First-principles data

* strontium zirconium telluride SrZr4Te8 (C2/m): r²SCAN+rVV10 rigidity modulus 17 GPa, elastic modulus (E) 43 GPa